formula; symmetry; case; functional; remark; result; experimental value
ordered Ga₀.₂₅Sc₀.₂₅In₀.₅N; R-3m, no. 166; -; PET-OMAD-S (machine-learned potential); -; cell volume per atom 11.4 Å^3/atom; -
In2AlP3; P-3m1; -; DFT (PBEsol); -; lowest q = 0 optical phonon frequency ν_opt (minus sign if imaginary) 84.73 cm⁻¹; -
VSe; P63/mmc; on the lattice of NiSe; HSE03; -; magnetic moment 1.15 μ_B/atom; -
2H-silicon carbide; P6₃mc, no. 186; +2.25% shear strain between [0001] and [11-20]; DFT (PBE); -; electron band mass 0.36 mₑ; unstrained SiC (alpha, wurtzite, P63mc): electron mass 0.6 m_e (300 K)
half-Heusler titanium cobalt antimonide; -; at 8 GPa; DFT (PBEsol); -; calculated lowest direct band-gap energy E_dir 1.903 eV; -
TaWSi; P3m1, no. 156; on the lattice of TaNbSi; DFT (r2SCAN); -; "phonon contribution to the basal-plane electrical resistivity at 300 K 30.05 uOhm cm; c-axis resistivity due to electron-phonon scattering at 300 K 30.12 uOhm cm; λ_e-ph 0.824; mean free path l_e of conduction electrons at 300 K 3.983 nm"; -
Ta₂WN₃; P-62m, no. 189; -; r2SCAN+SOC; -; "N(E) within ~0.2 eV of E_F 0.409 states/eV per atom; intraband plasma frequency ω_p (isotropic average) 4.329 eV; basal-plane Drude plasma energy ħω_p 3.717 eV; Drude ħω_p (c-axis component) 5.346 eV; mean ρ_0 × λ over crystal directions 12.74 10⁻¹⁶ Ω m²; ρ_0λ within the basal plane 16.68 10⁻¹⁶ Ω m²"; -
Cu₂RhAg; P3m1, no. 156; -; DFT (r2SCAN); -; lowest q = 0 optical phonon frequency ν_opt (minus sign if imaginary) 62.82 cm⁻¹; -
Ti₂PtAl; P3m1, no. 156; on the lattice of Ti2CuAl; DFT (r2SCAN); doubtful; mean Fermi speed 2.919 10⁵ m/s; -
NaCl-type sodium bromide; -; -2% uniaxial strain along [001]; DFT (r2SCAN); -; "strain energy 1.297 meV atom⁻¹; uniaxial stress σ (positive in tension) -0.990 GPa"; -
ZrNb₂CN₂; I4/mmm, no. 139; -; PET-MAD-S 1.6 (machine-learned potential); -; E_f -1.18 eV per atom; -
ordered CuBr₀.₇₅Cl₀.₂₅; P-43m, no. 215; -; DFT (PBE); -; "hole effective mass m_h* harmonically averaged over directions 0.495 mₑ; isotropic shear modulus μ (Hill approximation) 11.88 GPa; modulus of elasticity (Hill average) 32.67 GPa; ω_max(Γ) of the simulation cell 195.4 cm⁻¹; energy of mixing ΔE_mix (reference states: CuBr and CuCl, both in space group F-43m) 3.116 meV atom⁻¹; Voigt-Reuss-Hill Poisson ratio ν_VRH 0.375"; -